Within r2SCAN, neutral Va<sub>Se</sub> in rhombohedral Y<sub>2</sub>ZnSe<sub>4</sub> (space group R-3m, No. 166) (Se-rich) is found to have a formation energy E<sub>f</sub> of 3.7 eV. A (001) slab of orthorhombic ScNiIn (space group Pmma, No. 51) (NM calculation) was studied in r2SCAN, where its work function equals 4.3 eV. Al7As5S3 (space group Pmc21) was studied in r2SCAN+rVV10, where its bulk modulus equals 57 GPa. In the lab, Al2Te3 (phase not stated) shows a density of 4.54 g/cm³ and a cohesive energy of 3.36 eV per atom (heats of formation). trigonal Al<sub>2</sub>Te<sub>3</sub> (dialuminum tritelluride) (space group P-3m1, No. 164) was studied in r2SCAN+rVV10, where its density ρ equals 4.39 g/cc, its energy relative to competing phases equals 34 meV atom⁻¹ and its cohesive energy of the solid equals 3.48 eV per atom. orthorhombic V<sub>3</sub>Mo<sub>2</sub>O<sub>12</sub> (space group Pbcn, No. 60) was studied in r2SCAN, where its maximum atomic magnetic moment μ<sub>max</sub> equals 0.56 Bohr magnetons, its μ_0M_s equals 0.13 T, its magnitude of the spin polarization at the Fermi level equals 98 % and its min(E<sub>non</sub>-FM) − E<sub>FM</sub> equals 22 meV per magnetic atom. W9Al (space group P4/m) was studied in r2SCAN, where its density ρ equals 17.69 g/cc, its cohesive energy of the solid equals 7.49 eV per atom and its total DOS at the Fermi energy equals 0.562 per eV per atom. Within r2SCAN, a (0001) slab of trigonal Sc<sub>4</sub>N<sub>3</sub>H<sub>3</sub> (space group P-3m1, No. 164) is found to have a surface formation energy of 0.9 J m-2. Within HSE06 with spin-orbit coupling, monoclinic Li<sub>2</sub>Cu<sub>2</sub>SiTe<sub>3</sub>Se (space group Cm, No. 8) is found to have an offset of the lowest direct bandgap above the fundamental bandgap (HSE06 hybrid functional with spin–orbit interaction) of 0.24 eV and a spin–orbit lowering of the HSE06 gap E<sub>g</sub> of 0.13 eV. Within r2SCAN, orthorhombic AgAl<sub>3</sub>As<sub>2</sub>S<sub>2</sub> (space group Pmc2<sub>1</sub>, No. 26) is found to have an average volume per atom of 22 Å3/atom. Within r2SCAN+U, Fe2O3 (space group Imma) (element: O, face: (0 0 1)) is found to have an energy to create one oxygen vacancy on a crystal facet of 0.77 eV. Within r2SCAN, trigonal Th<sub>5</sub>Be<sub>4</sub>Ga<sub>2</sub>Si<sub>5</sub> (space group P3m1, No. 156) is found to have an average volume per atom of 20 Å3/atom. rhombohedral Mg<sub>3</sub>WO<sub>6</sub> (space group R3, No. 146) was studied in HSE06, where its calculated band gap equals 4.8 eV. A (010) slab of orthorhombic CuInZrS<sub>3</sub> (space group Cmcm, No. 63) (same facet, different termination) was studied in r2SCAN+rVV10, where its surface formation energy equals 0.3 J m-2. Within r2SCANh, Ba6Mo5O20(BO3) (space group P-1) is found to have a formation energy from the elements of -2.7 eV per atom. monoclinic Bi<sub>9</sub>AuNb<sub>4</sub>W<sub>4</sub>O<sub>36</sub> (space group Pm, No. 6) was studied in r2SCAN, where its net spin moment equals 0.0 Bohr magnetons per atom. tetragonal Cs<sub>2</sub>NaGdHF<sub>5</sub> (space group I4mm, No. 107) was studied in r2SCAN, where its density ρ equals 4.75 g/cc, its energy relative to competing phases equals 17 meV atom⁻¹ and its cohesive energy of the solid equals 4.34 eV per atom. tetragonal Mg<sub>2</sub>HgZnS<sub>4</sub> (space group I-42m, No. 121) was studied in r2SCAN, where its net spin moment equals 0.0 Bohr magnetons per atom. Within r2SCAN, Ni2IrPt5Si8 (space group Cm) (no spin) is found to have a density ρ of 11.03 g/cc and a total DOS at the Fermi energy of 0.204 per eV per atom. Within r2SCAN, orthorhombic CaSc<sub>2</sub>SiS<sub>2</sub> (space group Cmcm, No. 63) is found to have an average volume per atom of 19 Å3/atom. Interstitial H in half-Heusler HfPtGe (space group F-43m) was studied in r2SCAN (remark: in a cell of 12 atoms, may include the filling of a band), where its binding energy of a single interstitial H atom equals -1.65 eV. Within r2SCAN+rVV10, rhombohedral Mg<sub>3</sub>SiSe (space group R-3m, No. 166) is found to have a formation energy from the elements of -0.7 eV per atom. Sr4Sm4Ga3AlO16 (space group P-1) was studied in r2SCAN, where its density ρ equals 6.68 g/cc and its energy relative to competing phases equals 21 meV atom⁻¹. trigonal B<sub>2</sub>TeO<sub>6</sub> (space group P-3, No. 147) was studied in r2SCAN, where its bulk modulus equals 40 GPa. orthorhombic ScNiAl<sub>2</sub> (space group Cmcm, No. 63) (pair: Al Ni) was studied in PET-OMATPES scaled to r2SCAN, in a cluster expansion on structures that the potential relaxed and DFT didn't (remark: or higher), where its critical temperature for disordering from a machine-learned interatomic potential's cluster expansion, scaled to density functional theory equals 4000 K and its temperature of complete disorder from a cluster expansion fitted to a machine-learned potential and scaled to DFT equals 4000 K.